According to HSE, a lanthanum dopant on a hafnium site paired with a tantalum dopant on a hafnium site (LaHf–TaHf) in monoclinic HfO2 [P21/c] (charge +1, spin 1/2, about C1 symmetry, nucleus: Hf with 7 O at 2.00 to 2.42 Å, 2.09 Å from the atom with the most spin) has a Voronoi spin population of the atom of -0.014 electrons, a s-orbital spin population in the atom's PAW sphere of -0.001 electrons and a d-orbital spin population in the atom's PAW sphere of -0.014 electrons.